First-principles data

Crystal; Symmetry; Case; lab value; Method; Minimum direct G0W0 band gap (r2SCAN starting point) [eV]; Energy difference between the lowest direct and fundamental quasiparticle gaps (G₀W₀, r²SCAN starting point) [eV]
wurtzite ZnO; P63mc; start: r²SCAN; band gap 3.2 eV (bulk); G0W0 from r2SCAN; 2.92; 0.00
BeTe; F-43m; start: r²SCAN; smallest direct gap 4.1 eV (298 K); G0W0 from r2SCAN; 5.07; 1.81
GaIn₂P₃; Imm2, No. 44; start: r²SCAN; -; G0W0 from r2SCAN; 1.66; 0.00